First-principles data

the reaction (CH3)2NNH2* → N(CH3)2* + NH2* on Ru(0001) precovered with 1.3 dmpd per nm², 1.59 nm² cell, dmpd: 2,4-dimethylpentadienyl by RPBE//rev-vdW-DF2 (remark: any barrier to entering the layer is left out) => E$_{TS}$ relative to the gas-phase reactant 0.33 eV